When Mg3MnTe4 (space group P-4m2) (transition: Néel) is calculated with r2SCAN fit to orders, Monte Carlo, the Néel point from a spin-model fit to magnetic orders is 71 K. We ran r2SCAN fit to orders, Monte Carlo on rhombohedral magnesium aluminum chromium sulfide Mg₂AlCr₃S₈ (space group R-3m) (transition: Néel) and found that its Néel point from a spin-model fit to magnetic orders is 94 K.